First-principles data

TiPtSi (space group Pnma) by r²SCAN -> maximum ρλ over the transport axes 132 ×10⁻¹⁶ Ω m²
Ti2GaSb3 (space group P-4m2) by r²SCAN -> maximum ρλ over the transport axes 82.5 ×10⁻¹⁶ Ω m²
LaCuZn11 (space group C2/m) by r²SCAN -> maximum ρλ over the transport axes 20.4 ×10⁻¹⁶ Ω m²
ZrNbNiP (space group P21/m) by r²SCAN -> maximum ρλ over the transport axes 28.3 ×10⁻¹⁶ Ω m²